At the rev-vdW-DF2 level, the reaction Si2H6* → 2 SiH3* on Rh(111) precovered with 2.5 Me-amd per nm² (1.57 nm² cell, Me-amd: N,N'-dimethylacetamidinate) (remark: this method missed its lab check on clean surfaces' barriers; the path may rise further; only an estimate, as no saddle converged; further bonds break past the saddle) shows a transition-state energy relative to the gas-phase reactant of -0.23 eV.
According to optB88-vdW//rev-vdW-DF2, the reaction Ir(EtCp)(chd)* → Ir(cyclo[C(CHCH3)CHCHCHCH])(chd)* + H* on Ir(211) precovered with 7.7 NH per nm² (1.82 nm² cell, chd: 1,3-cyclohexadiene) (remark: the same calculation in rev-vdW-DF2 missed its lab check on clean surfaces' barriers) has a transition-state energy relative to the gas-phase reactant of -0.77 eV.
At the optB88-vdW//rev-vdW-DF2 level, the surface reaction CH3CH2OH* → CH3CH2O* + H* over Mo(110) in the presence of 2.3 adsorbed acac groups per nm² (1.75 nm² cell, acac: acetylacetonate) (remark: the same calculation in rev-vdW-DF2 missed its lab check on clean surfaces' barriers; the layer has a lower arrangement that the search missed; the barrier may be too high, as the path starts above the reactants' lowest state; any barrier to entering the layer is left out) shows a transition-state energy relative to the gas-phase reactant of -0.27 eV.
At the RPBE//rev-vdW-DF2 level, the reaction Si2H6* → 2 SiH3* on Ru(10-15) precovered with 2.4 Me-amd per nm² (1.69 nm² cell, Me-amd: N,N'-dimethylacetamidinate) (remark: the barrier may be far too high, as the path may not begin at the reactant's lowest pose; any barrier to entering the layer is left out; only an estimate, as no saddle converged) shows a transition-state energy relative to the gas-phase reactant of -1.16 eV.
According to r2SCAN+rVV10//rev-vdW-DF2, the reaction Pt(CH3)3(Cp)* → Pt(CH3)2(Cp)* + CH3* on Si-terminated PtSi(011) (axes b < a < c) precovered with 2.5 H per nm² (1.58 nm² cell) (remark: the same calculation in rev-vdW-DF2 missed its lab check on clean surfaces' barriers; any barrier to entering the layer is left out; only an estimate, as no saddle converged) has a transition-state energy relative to the gas-phase reactant of -0.46 eV.
At the r2SCAN+rVV10//rev-vdW-DF2 level, the reaction W(CH3)6* → W(CH2)(CH3)5* + H* on Si-terminated tetragonal WSi2(112) precovered with 14.5 Si per nm² (1.24 nm² cell) (remark: the same calculation in rev-vdW-DF2 missed its lab check on clean surfaces' barriers; the search may have missed a lower arrangement of the layer; a lower path, on which other bonds change too, may exist; the barrier may be too low, as DFT didn't follow the whole path) shows a transition-state energy relative to the gas-phase reactant of 1.30 eV.
According to RPBE//rev-vdW-DF2, the dissociation of adsorbed Ni(PF3)4 into adsorbed Ni(PF3)3 and PF3 on the Ni/Si-terminated NiSi(111) surface bearing 3.9 I atoms per nm² (1.54 nm² of surface per periodic cell) has a transition-state energy relative to the gas-phase reactant of 1.45 eV.